DFT results

- BiBa3O6 (P2_1/c): r2SCAN magnetic moment per atom 0.10 Bohr magnetons per atom